Simulation summary

compound  case  functional  remark  +2/+1 CTL relative to the ZnO VBM [eV]  +2/0 CTL relative to the ZnO VBM [eV]
near-interface oxygen vacancy in the a-Al₂O₃/ZnO(112̄0) stack  d = 4.2 Å from interface 2 into a-Al₂O₃, local coordination 3 × Al  TASK  one site in one model; one charge is only metastable; not converged with the cell's size; a lower structure may be missing; the same calculation in HSE06 missed its lab check  4.40  3.21